Calculated properties

Q: What does r2SCAN give for RhCaF6 [C2/m]?
A: The average Bader volume of Ca is 12.1 Å³, the average Bader volume of Rh is 10.5 Å³ and the average Bader volume of F is 16.2 Å³.

Task: estimate the r2SCAN result for USc3Li3Se8 [R-3m].
Answer: electron effective mass m* 2.70 m_e

Q: What does r2SCAN give for AuSr2F6 [Cmce]?
A: The gold 5d occupation number per atom is 9.1, the normalized first moment of the occupied Au 5d projected density of states about the VBM is -2.59 eV, the fluorine 2p occupation number per atom is 5.7 and the normalized first moment of the occupied F 2p projected density of states about the VBM is -3.76 eV.

Task: estimate the r2SCAN+U result for Fe2ZnBa3O9 [P-3m1].
Answer: shear modulus of elasticity 67.3 GPa, modulus of elasticity 172 GPa, Poisson's coefficient ν 0.28, density 6.47 g/cm³, K 128 GPa and universal anisotropy index (5G_V/G_R + K_V/K_R − 6) 0.83

Task: estimate the r2SCAN+rVV10 result for BeTl2GeTe4 [I-42m].
Answer: effective mass of electrons in the (001) plane 0.43 m_e and m_e* along c 0.99 m_e

Q: What does r2SCAN+rVV10 give for K6RaBr8 [Fm-3m]?
A: The E(VB) − E(VB−1) is 0.00 eV.

Task: estimate the r2SCAN+rVV10 result for MgGa2Br8 [C2/m].
Answer: calculated E_gap 3.5 eV

Q: What does r2SCAN give for BaSrMg2 [Fm-3m]?
A: The second-order elastic constant C11 is 26.4 GPa, the second-order elastic constant C12 is 14.7 GPa and the second-order elastic constant C44 is 18.3 GPa.

Task: estimate the HSE06 result for CaCoCmO4 [I4mm].
Answer: calculated E_gap 2.7 eV

Task: estimate the r2SCAN+rVV10 result for C2H2F5N3S [P2_1/c].
Answer: shortest H–N distance 1.02 angstrom, shortest C–H distance 1.07 angstrom, N–N nearest-neighbor distance 1.30 angstrom, shortest C–N distance 1.34 angstrom and shortest S–F distance 1.59 angstrom

Q: What does r2SCAN give for GaInCaSr [F-43m]?
A: The electronic DOS at the Fermi energy is 0.47 per eV per atom.

Q: What does r2SCAN give for HfTiMnRh [F-43m]?
A: The bare conduction-electron plasma energy E_p is 2.53 eV, the lowest plasmon energy ħω_pl is 10.27 eV, the solar absorptance of an opaque sample is 41 %, the T_vis of a 10 nm film is 14 % and the mean imaginary part of the interband dielectric function from 800 to 2500 nm is 38.

Task: estimate the r2SCAN result for Y6AsP2Se3 [C2/m].
Answer: CIE 1976 lightness 47, CIE a* -10, colour coordinate b* -16 and C* 19

Task: estimate the r2SCAN result for SnGa2AgSr [Imm2].
Answer: electronic DOS at the Fermi energy 0.23 per eV per atom

Task: estimate the r2SCAN+U result for CaCoAs2O7 [P21/c].
Answer: VB1–VB2 splitting in the spin channel of the VBM 0.00 eV

Q: What does r2SCAN+U give for Pu3FeBa4O12 [P-1]?
A: The shortest Fe–O distance is 2.06 angstrom, the shortest Pu–O distance is 2.12 angstrom and the shortest Ba–O distance is 2.79 angstrom.

Q: What does r2SCAN give for Mo4VNb [P4/mmm]?
A: The compression modulus is 243 GPa.

Q: What does r2SCAN give for HfNbCN [R3m]?
A: The average net Bader charge per Hf atom is 2.09 e, the average net Bader charge per Nb atom is 1.82 e, the average net Bader charge per C atom is -2.06 e and the average net Bader charge per N atom is -1.85 e.

Task: estimate the r2SCAN+rVV10 result for TaPNCl7 [P21/c].
Answer: electron effective mass m_e* along the b direction 14 m_e and electron effective mass along a direction 8° from [100] 30 m_e

Task: estimate the r2SCAN+U+rVV10 result for Fe2CoRbBr8 [P1].
Answer: V_zz at the Rb nucleus -3.48 ×10²¹ V/m², quadrupole asymmetry parameter for rubidium 0.39, size of the Rb NMR quadrupolar coupling C_Q 11.2 MHz, highest ν_NQR(Rb) 5.77 MHz, V_zz at the Co nucleus 7.80 ×10²¹ V/m² and quadrupole asymmetry parameter for cobalt 0.10

Q: What does r2SCAN give for Sc8RuIr2 [C2/m]?
A: The ρλ along the worst axis is 36.6 ×10⁻¹⁶ Ω m².

Task: estimate the r2SCAN+U result for MgMnTiP3O12 [Cc].
Answer: effective density of states in the valence band at 300 K 9e+19 per cm³, VB1–VB2 splitting in the spin channel of the VBM 0.24 eV and absolute energy difference between the majority- and minority-spin VBMs 0.97 eV

Task: estimate the r2SCAN result for DyPN2 [Pmmn].
Answer: electron effective mass m_e* along the b direction 0.62 m_e, m_e* along c 0.72 m_e and electron effective mass along the a axis 0.78 m_e

Q: What does r2SCAN give for AlNb2TiB8 [P6/mmm]?
A: The mean imaginary part of the interband dielectric function from 800 to 2500 nm is 29.

Q: What does r2SCAN give for Y4AlSbS9 [Aea2]?
A: The shortest Al–S distance is 2.25 angstrom, the shortest Sb–S distance is 2.45 angstrom and the shortest Y–S distance is 2.68 angstrom.

Task: estimate the r2SCAN+rVV10 result for MnTeSe4 [C2/m].
Answer: ρλ along the worst axis 82.8 ×10⁻¹⁶ Ω m² and transport spin polarization P_t 83 %

Task: estimate the r2SCAN result for Cr4RuIr3 [I4/mmm].
Answer: average net Bader charge per Cr atom 0.89 e, average net Bader charge per Ru atom -0.51 e and average net Bader charge per Ir atom -1.02 e

Task: estimate the r2SCAN result for Bi2FeHf3Sc3 [P-62m].
Answer: average Bader volume of Sc 13.3 Å³, average Bader volume of Hf 21.0 Å³, average Bader volume of Fe 26.2 Å³ and average Bader volume of Bi 37.8 Å³

Task: estimate the r2SCAN result for Zn8PdCa3 [R-3m].
Answer: spectral width of the indefinite-permittivity range 0.00 eV and mean imaginary part of the interband dielectric function from 800 to 2500 nm 48

Q: What does r2SCAN give for CA2 [Pmn2_1]?
A: The aluminum 3p occupation number per atom is 0.7, the normalized first moment of the occupied Al 3p projected density of states about the VBM is -3.04 eV, the oxygen 2p occupation number per atom is 5.2 and the normalized first moment of the occupied O 2p projected density of states about the VBM is -2.07 eV.

Task: estimate the r2SCAN result for RbZnSO4Cl [P2_1/c].
Answer: size of the Zn NMR quadrupolar coupling C_Q 8.77 MHz, highest ν_NQR(Zn) 2.62 MHz, V_zz at the S nucleus -2.85 ×10²¹ V/m², quadrupole asymmetry parameter for sulfur 0.35, size of the S NMR quadrupolar coupling C_Q 4.78 MHz and highest ν_NQR(S) 2.44 MHz

Task: estimate the r2SCAN result for PuThP2 [R-3m].
Answer: Re ε_r at 633 nm wavelength 4.4 and ε″(633 nm) 6.6